Al2 Fe1 Rh3 (space group P4/mmm), Ni on the Fe site (Ni_Fe), 1 in 4 / DFT (r2SCAN) / a-axis lattice constant: 2.968 Å / lattice constant c: 8.974 Å / ⟨d⟩ from the doped site to its 8 NNs: 2.593 Å / change in average atomic volume: -0.673 %
Mo2 Nb1 V5 (space group I4/mmm) / optB88-vdW / N(E) within ~0.4 eV of EF: 1.325 states/eV per atom